At the RPBE ΔSCF on r2SCAN+rVV10 geometries level, a surface Ru atom (bonded to H, 6 Al and 4 Ru; level with the adsorbate-free surface's top heavy atom) beside reacted SiH2 (split into SiH (on Ru) and H (on Ru)) on clean RuAl(110) slab (adsorbed at a surface density of 1.00 × 10¹⁴ per cm²) (remark: its lab check passed, but had no case like this; other products may be lower) shows a Ru 3d5/2 BE shift from the substrate signal of -0.07 eV.